(010)-oriented orthorhombic Nb$_{2}$W$_{2}$Mo surface (No. 42), 9.0 Å film | rev-vdW-DF2 (remark: doubtful: it includes the strain energy of another functional's geometry) | specific surface energy: 3.02 J/m2
alpha-UH2O4, neutral oxygen self-interstitial (O_i), 56-atom supercell, elemental reference states | MACE-MPA-0 (machine-learned potential) | defect formation energy: 1.16 eV
SrAuSbSe3 (P21/m), (010) surface, 6.0 Å film | HISS | VBM depth below vacuum: 5.40 eV
tetragonal WSi (No. 129), Ge-on-Si substitution (Ge$_{Si}$), 1 in 16 | hybrid DFT (HSE06) | DOS near E$_{F}$ (about ±0.4 eV): 0.215 states/eV per atom
rhombohedral CaMg$_{2}$Co$_{9}$ (No. 166), neutral antisite Mg on the Co sublattice (Mg$_{Co}$) (site 2 of 3), 36-atom cell, from the pure elements | optPBE-vdW (remark: doubtful: it includes the strain energy of another functional's geometry) | defect formation energy: 0.50 eV
(110)-oriented tetragonal Zr$_{2}$Ta$_{2}$Rh surface (No. 139), 7.0 Å film | hybrid DFT (HSE06) | work function φ: 4.22 eV
rhombohedral Ba$_{2}$PbB$_{6}$O$_{12}$ (No. 148), neutral Ba vacancy defect (v$_{Ba}$), 42-atom cell | DD-PBE0 | computed largest spacing between adjacent energy levels near the Fermi level: 4.987 eV | computed energy gap between occupied and unoccupied states: 4.987 eV
chalcopyrite-type zinc tin phosphide, Rh-on-Zn substitution (Rh$_{Zn}$), 1 in 10 | r2SCAN+D3(BJ) | energy of substitution: 1.27 eV
Y$_{4}$Rh$_{2}$Au, (10$\bar{1}$1)-oriented slab, about 12 Å thick (on the ordered crystal's own axes) | DFT-PBEsol | DOS near E$_{F}$ (about ±0.2 eV): 0.776 states/eV per atom
tetragonal La$_{5}$TlS$_{4}$ (No. 87) | SOGGA | V/N: 25.9 Å3/atom
orthorhombic Sr$_{4}$GaSi$_{3}$ (No. 25) | AM05 | DOS near E$_{F}$ (about ±0.4 eV): 0.419 states/eV per atom
full-Heusler LiRhGa$_{2}$, Pd-on-Rh substitution (Pd$_{Rh}$), 1 in 8 | PET-OMat-S (machine-learned potential) | energy of substitution: 0.03 eV
monoclinic ZnGe$_{2}$O$_{5}$ (No. 15) | hybrid DFT (HSE06) | mean Zn–neighbor distance (5 nearest neighbors): 2.062 angstrom
BiAlTe3 (P21/m), (010) surface, 12.4 Å film | hybrid DFT (HSE06) | E$_{vac}$ − E$_{CBM}$: 3.92 eV
(110)-oriented cubic MoCoGa surface (No. 216), 7.9 Å film | DFT (r2SCAN) | average nearest-neighbor distance: 2.333 angstrom | film thickness t from the outermost nuclear positions: 6.053 angstrom | shortest interatomic contact: 2.302 angstrom
K4Pd2TeSe3 (Cm) | hybrid DFT (HSE06) | computed VBM–CBM gap: 1.87 eV
monoclinic Ba$_{3}$Zn$_{4}$Ga$_{2}$ (No. 12), Al-on-Zn substitution (Al$_{Zn}$) (next to 2 Ga and 1 Zn), 1 in 12 | HSE03 | DOS near E$_{F}$ (about ±0.4 eV): 0.696 states/eV per atom
stannite Cu2HgGeS4 (I-42m), Te substituting for Ge, 1 in 4 | r2SCAN+D3(BJ)-ATM | energy of substitution: 2.60 eV
(010)-oriented monoclinic InGaS$_{2}$ surface (No. 15), 11.9 Å film | HISS | VBM depth below vacuum: 6.16 eV
trigonal Hf$_{2}$TaS$_{4}$Se$_{2}$ (No. 156), Y-on-Ta substitution (Y$_{Ta}$), 1 in 4 | OFR2 | DOS near E$_{F}$ (about ±0.4 eV): 0.217 states/eV per atom
molybdenum dioxide, (111)-oriented slab, about 8 Å thick, with Se for the outermost O | MGGAC | work function φ: 5.47 eV
YZrBi (I4/mmm), Sn substituting for Bi, 1 in 10 | hybrid DFT (HSE06) | DOS near E$_{F}$ (about ±0.4 eV): 0.826 states/eV per atom
(11$\bar{2}$0)-oriented rhombohedral In$_{4}$GaAs$_{5}$ surface (No. 160), 8.5 Å film | LAK (remark: doubtful: it includes the strain energy of another functional's geometry) | specific surface energy: 0.55 J/m2
orthorhombic MgGePAs (No. 24) | hybrid DFT (HSE06) | V/N: 23.2 Å3/atom